DFT results

bare Mo(110) versus hydroxylated monoclinic HfO2(-111), with 2.3 terminal OH and 2.3 bridging OH per nm², initial uptake of MoF6 with no inhibitor, precursor at 10 Pa | transition-state theory on optB88-vdW//r2SCAN+rVV10 (no better than guessing on published processes) (remark: r2SCAN+rVV10 missed its lab check on sticking probabilities; first steps on ideal surfaces, not a film's selectivity; the reference surface relaxed to a lower form; this approach missed its lab check on selectivity; uptake on Mo(110) may be too high; uptake on crystalline HfO2 may be too high) | log10 of the uptake rate on Mo(110) over that on crystalline HfO2 (250 °C) 0.0 | log10 of the uptake rate on Mo(110) over that on crystalline HfO2 (400 °C) 0.0 | log10 of the uptake rate on Mo(110) over that on crystalline HfO2 (550 °C) 0.0